Li4SrBi2 (space group No. 166) was studied in r2SCAN shifted to the HSE06 gap, where its calculated onset above band gap equals 0.52 eV, its onset of direct absorption at 10 per μm equals 2.23 eV, its direct absorption at 589 nm equals 6.1 per μm and its efficiency of an ideal solar cell 0.5 μm thick by direct absorption equals 19.7 %.